Calculated properties

formula	symmetry	theory	U atomic magnetic moment μ(U) [μB]
Cu2U3Se7	P63	r2SCAN	2.04